DFT results

| crystal | symmetry | case | theory | remark | relative energy taking the P-6m2 atomic ordering with 0% unlike-species pairs as zero [meV atom⁻¹] |
|---|---|---|---|---|---|
| ordered Ge0.5Si0.5C | P-6m2 | P-6m2 ordering, 50% unlike pairs | DFT (LDA) | doubtful: it includes the strain energy of another functional's geometry | -28.66 |
| MoSeTe | P3m1 | - | PET-OMat-S+D3(BJ) (machine-learned potential) | - | 0.872 |
| SSeTi | P-6m2 | P-6m2 ordering, 50% unlike pairs | rev-vdW-DF2 | - | -9.146 |
| SSeW | P-6m2 | P-6m2 ordering, 7% unlike pairs | PBE+D3(BJ) | - | -1.289 |